DFT results

Task: estimate the GGA-PBEsol result for tetragonal HgMg2SeTe2 (space group No. 119) (remark: without LO-TO splitting).
Answer: top zone-centre optical mode 272 cm^-1